cubic Cu1 Ga1 Ni1 Pt1 in F4̄3m by r2SCAN meta-GGA → N_3d(E_F) of Ni in states/(eV·Ni atom) 0.92, N_5d(E_F) of Pt in states/(eV·Pt atom) 0.38, N_3d(E_F) of Cu in states/(eV·Cu atom) 0.12, N_4s(E_F) of Ga in states/(eV·Ga atom) 0.048, N_4p(E_F) of Ga in states/(eV·Ga atom) 0.37
orthorhombic Fe3 Ni1 P2 in Pmc2₁ by r2SCAN meta-GGA → N_3d(E_F) of Fe in states/(eV·Fe atom) 0.58, N_3d(E_F) of Ni in states/(eV·Ni atom) 0.34, N_3p(E_F) of P in states/(eV·P atom) 0.058
cubic Be17 Ru3 in Im3̄ by r2SCAN meta-GGA → N_4d(E_F) of Ru in states/(eV·Ru atom) 0.39
tetragonal Rh1 Ru1 Ta6 in I4/mmm by r2SCAN meta-GGA → N_5d(E_F) of Ta in states/(eV·Ta atom) 0.44, N_4d(E_F) of Ru in states/(eV·Ru atom) 0.42, N_4d(E_F) of Rh in states/(eV·Rh atom) 0.64
orthorhombic Mg5 Sn6 Y4 in Cmc2₁ by r2SCAN meta-GGA → N_4d(E_F) of Y in states/(eV·Y atom) 0.17, N_5s(E_F) of Sn in states/(eV·Sn atom) 0.005, N_5p(E_F) of Sn in states/(eV·Sn atom) 0.11
orthorhombic Hf1 In1 Ti1 Zn2 in Amm2 by r2SCAN meta-GGA → N_5d(E_F) of Hf in states/(eV·Hf atom) 0.75, N_3d(E_F) of Ti in states/(eV·Ti atom) 1.13, N_3d(E_F) of Zn in states/(eV·Zn atom) 0.016, N_5s(E_F) of In in states/(eV·In atom) 0.010, N_5p(E_F) of In in states/(eV·In atom) 0.15
monoclinic Al2 Ce3 I2 in C2/m by r2SCAN+rVV10 → N_5d(E_F) of Ce in states/(eV·Ce atom) 0.70, N_4f(E_F) of Ce in states/(eV·Ce atom) 0.40, N_3p(E_F) of Al in states/(eV·Al atom) 0.15, N_5p(E_F) of I in states/(eV·I atom) 0.031
orthorhombic Mg6 Pd5 Sn1 in Immm by r2SCAN meta-GGA → N_4d(E_F) of Pd in states/(eV·Pd atom) 0.17, N_5s(E_F) of Sn in states/(eV·Sn atom) 0.070, N_5p(E_F) of Sn in states/(eV·Sn atom) 0.63